{"compound": "IrNiCu9Al", "space_group": "P3m1", "method": "GGA-PBEsol", "DOS within ~0.4 eV of EF [states/eV per atom]": 0.522}